DFT results

With a collision-limit estimate on ωB97M(2)//PBE0-D3(BJ), we obtain for the gas-phase reaction Zr(MeCp)(OMe)3 → Zr(MeCp)(OMe)2 + OMe (remark: not checked against measurements) an upper limit of log10 k∞ (k∞ in s⁻¹) at 200 °C of -29.6, an upper limit of log10 k∞ (k∞ in s⁻¹) at 300 °C of -21.0 and an upper limit of log10 k∞ (k∞ in s⁻¹) at 400 °C of -15.0. With a collision-limit estimate on CCSD(T)//PBE0-D3(BJ), we obtain for the gas-phase reaction Ir(EtCp)(cod) → Ir(cod) + EtCp (cod: 1,5-cyclooctadiene) (remark: not checked against measurements) an upper limit of log10 k∞ (k∞ in s⁻¹) at 200 °C of -32.2, an upper limit of log10 k∞ (k∞ in s⁻¹) at 300 °C of -22.8 and an upper limit of log10 k∞ (k∞ in s⁻¹) at 400 °C of -16.2.